Mo(110), with half a layer of O in threefold hollows (2×1), surface Mo atom (bonded to 2 O and 10 Mo, and to F of the adsorbate; 1.2 Å below the adsorbate-free surface's top heavy atom; one of 2 alike) beside reacted MoF6 (split into F4Mo (on Mo and O) and 2 × F (on Mo)), coverage 0.89 per nm² | r²SCAN ΔSCF on r²SCAN+rVV10 geometries (remark: its lab check passed, but had no case like this; other products may be lower) | core-level Mo 3d5/2 binding energy (from the Fermi level, calibrated to one measured line) 228.37 eV | core-level Mo 3d5/2 binding-energy shift (relative to the substrate's own line) 0.48 eV | initial-state part of the Mo 3d5/2 shift (relative to the substrate's own line) 0.59 eV | final-state (screening) part of the Mo 3d5/2 shift (relative to the substrate's own line) -0.11 eV